DFT results

With DFT-PBE, we obtain for Co$_{2}$CdZnO$_{4}$ (space group No. 8) (remark: not the ground state) an average distance from the Co site to its 4 nearest neighbors of 2.003 Å.
Calculations on CoZnO2 (space group Cm) with DFT-PBEsol yield an average distance from the Co site to its 4 nearest neighbors of 1.944 Å.